DFT results

AlNZr3 (Cmcm), uniaxial strain ε = +1.5% along [001] by HSEsol => mean density of states in a window of roughly ±0.2 eV centred on EF 0.374 states/eV per atom, ΔE vs. the undeformed cell 2.761 meV/atom, uniaxial stress (+ tensile, − compressive) 3.362 GPa
InPdPtY (P6_3mc) by MACE-MPA-0 (machine-learned potential) => bulk elastic modulus 103 GPa
AlAsC2Mn4 (P-6m2), FM state by PBEsol+SOC => total magnetic moment per atom 0.87 μ_B/atom
IrMnNiV (Pmmm) by GGA-PBEsol (remark: doubtful; without LO-TO splitting) => highest Γ-point phonon frequency 267 cm-1
GeIn2Zr5 (I4/mmm) by TM (remark: doubtful: it includes the strain energy of another functional's geometry) => formation energy per atom -0.44 eV per atom
ordered In0.5Ga0.5F3 (R-3) by SevenNet-l3i5 (machine-learned potential) => elastic stiffness c44 44.61 GPa, ν_VRH 0.099, longitudinal acoustic velocity (polycrystalline average) 3.934 km/s, transverse elastic wave velocity in the polycrystal 2.624 km/s, elastic Debye temperature θD 353.0 K
BiBr6Cr (C2) by LDA => hole eff. mass (directional harmonic avg.) 2.445 m_0, largest on-site spin moment 2.889 Bohr magnetons
MgCo6GaC2 (Fm-3m), no spin by GGA-PBEsol => a-axis lattice constant 7.409 angstrom, ρ_calc 7.703 g/cm³, average nearest-neighbor distance 2.006 angstrom